r2SCAN run on amorphous Ga-Zn-O with Ga:Zn = 1:1, O atom (bonded to 1 Ga and 2 Zn; 3.42 Å from the defect) at an O vacancy (charge 0; the missing O was bonded to 1 Ga and 3 Zn; nearest metals Ga at 1.6 Å, Zn at 1.8 Å, Zn at 2.5 Å, Zn at 2.7 Å and Ga at 3.6 Å) (remark: not checked against measurements; a learned potential made the glass; with the core hole its sign may differ) finished: initial-state O 1s binding-energy shift (relative to its element's mean in the defect-free film) = -0.47 eV, initial-state O 1s binding-energy shift (relative to the same atom without the defect) = 0.00 eV
r2SCAN run on O interstitial in 2:1:2 (In:Ga:Zn) amorphous In-Ga-Zn oxide, at a site where it rests at charge 0 as a peroxide ion, with O bonded to Ga at 2.12 Å, In at 2.23 Å, and O bonded to Ga at 1.94 Å, Zn at 1.97 Å (remark: a learned potential made the glass; not checked against measurements, and a related check on crystals missed; one site in one model) finished: transition level above valence band (0/-2) = 0.69 eV
r²SCAN-D4//PBE0-D3(BJ) run on gas-phase reaction CoCp2 + HF → CoCpF + CpH (remark: not checked against measurements; a ground state's spin is unsure) finished: reaction enthalpy at 298 K = 93.0 kJ/mol
ωB97X-D3(BJ) run on gas-phase oxidative addition of SiH2Cl2 to Rh(CH2CHCH2)(CO) to form RhH(CH2CHCH2)(SiHCl2)(CO) (remark: the bond is only partly broken in the product) finished: Si-H distance (broken bond, in the product) = 1.88 Å, Si-H Mayer bond order (broken bond, in the product) = 0.35, Rh-Si distance (new bond in the product) = 2.25 Å, Rh-Si Mayer bond order (new bond in the product) = 0.90, Rh-H distance (new bond in the product) = 1.60 Å, Rh-H Mayer bond order (new bond in the product) = 0.61
HSE06 on r²SCAN geometries run on P-4m2 phase of Si3Ge in which tin substitutes for 12.5% of the germanium atoms (1.5×10²¹ dopants per cm³), chemically ordered alloy, periodic neutral impurities, r2SCAN lattice of the undoped host, spin-orbit coupling neglected (remark: not checked against measurements) finished: energy of the conduction valley at 0.33 of the way from Γ to Z relative to the band edge (undoped host) = 0.180 eV, change on doping in the energy of the conduction valley at 0.33 of the way from Γ to Z relative to the band edge = 0.023 eV
r²SCAN-D4//ωB97X-D3(BJ) run on gas-phase dissociative ionization e⁻ + MoEtCl4 → MoEtCl3 + Cl⁺ + 2 e⁻ (remark: not checked against measurements) finished: thermochemical threshold energy at 0 K = 15.36 eV
PBE0-D3(BJ)/SMD//B3LYP-D4 with 12 explicit outer waters run on reaction [Zn(C2H7NO)(H2O)4]²⁺ ⇌ [Zn(C2H7NO)(OH)(H2O)]⁺ + 2 H2O + H⁺ in aqueous solution, ligand, in any protonation state: ethanolamine (remark: the same calculation in ωB97M-V/SMD missed its lab check; the method's mean absolute error on like measurements is 2.2 log units) finished: pKa at 25 °C = 6.5
rev-vdW-DF2 run on transfer of the CF3C(O)CC(CF3)O ligand from adsorbed Ir(CF3C(O)CC(CF3)O) to the Ir(111) surface, giving Ir* and CF3C(O)CC(CF3)O* (remark: this method puts whole depositions too far uphill) finished: reaction energy (each species adsorbed separately) = 0.37 eV
r2SCAN run on amorphous InGaZnO4 (cooled at 270 K/ps), O atom (bonded to 2 In and 2 Zn; 3.64 Å from the defect) at an O vacancy holding one H (charge -1; as H on metal; the missing O was bonded to 1 In, 1 Ga and 2 Zn; nearest metals Ga at 1.9 Å, In at 2.2 Å, Zn at 2.2 Å, Zn at 2.7 Å and Zn at 3.6 Å) (remark: such values missed their lab check; a learned potential made the glass; it may ionize in a larger cell; metals trap two of the electrons, and in HSE06 such forms are almost never as stable as charge +1) finished: quadrupole coupling C_Q of ¹⁷O = -2.55 MHz, field-gradient asymmetry η = 0.79
r²SCAN+rVV10 run on hexafluorobutadiene adsorbed on Si0.5Ge0.5(100)-(2×1), with one H on each dimer atom, molecular adsorbate, areal density 0.82 nm⁻² (remark: one random arrangement of the alloy; at best metastable, as a reacted form is lower in r2SCAN+rVV10) finished: shortest nonbonded distance from adsorbate F to surface Ge = 3.37 Å
LAK on r²SCAN geometries run on amorphous In-Zn-O with In:Zn = 1:2, O atom (of a hydroxyl; neighbours Zn at 2.03 Å (which has 4 O), In at 2.20 Å (6 O); H at 0.985 Å; 0.99 Å from the defect) at interstitial H (charge -1; as a hydroxyl; nearest metals Zn at 2.4 Å, In at 2.4 Å, In at 2.8 Å, Zn at 3.0 Å and In at 3.0 Å) (remark: such values missed their lab check; a learned potential made the glass; it may ionize in a larger cell; metals trap two of the electrons, and in HSE06 such forms are almost never as stable as charge +1; the sign means little, as η is near 1) finished: quadrupole coupling C_Q of ¹⁷O = -5.88 MHz, field-gradient asymmetry η = 0.96
optB88-vdW//rev-vdW-DF2 run on CH(O)CH2CH2CHCHCH ring adsorbed on Ru(10-11) (remark: the same calculation in rev-vdW-DF2 missed its lab check) finished: formation energy (against H2O(g), CH4(g) and H2(g)) = 4.11 eV
PBEsol run on monoclinic (P21/c) Hf0.5Zr0.5O2 with Bi on 18.8% of the cation sites and compensating vacancies on 4.69% of the O sites, stress-free, one quasi-random Hf13Zr13Bi6O61 cell (remark: not checked against measurements) finished: energy relative to the polar Pca21 phase = 7.6 meV per formula unit
a mean-field microkinetic model on optB88-vdW//rev-vdW-DF2 (worse than guessing on published processes) run on rhodium thermal ALD on Rh(211), metal precursor [RhCl(CO)2]2, co-reactant H2O, doses: 10 Pa for 2 s then 100 Pa for 10 s, with 5 s purges (remark: this model missed its lab check; every site acts as a step edge in the model; the model has no sink for the precursor's carbon, so any that stays limits growth; self-limited growth; growth may be false, as it's under a layer whose volatility is assumed) finished: net Rh growth per cycle (200 °C) = 3.4 atoms/nm²
r²SCAN+rVV10 run on HBr-adsorbed anatase TiO2(101) (0.9 HBr/nm², initially bare), 1.16 nm² surface cell finished: number of broken back bonds in the cell = 0.0
transition-state theory on r²SCAN+rVV10 run on clean W(110), HfCl4 adsorbed on a full inhibitor layer of pyrrole (bound by pyrrole → C4H4N* + ½ H2; 4.7 per nm²), less one molecule per cell,, 1.48 nm² supercell (remark: not checked against measurements; with estimated vibrations) finished: Arrhenius activation energy of molecular desorption (250 °C) = 1.49 eV, log10 of the prefactor of molecular desorption in s⁻¹ (250 °C) = 18.3, log10 of the rate constant of molecular desorption in s⁻¹ (150 °C) = 0.6, log10 of the rate constant of molecular desorption in s⁻¹ (250 °C) = 4.0, log10 of the rate constant of molecular desorption in s⁻¹ (350 °C) = 6.3